- MnP-type NiGe(100) slab, 8.0 Å thin film: DFT-PBEsol mean nearest-neighbour (NN) spacing 2.349 Å, distance between the top and bottom atomic planes of the slab 7.203 Å, shortest interatomic distance d_min 2.310 Å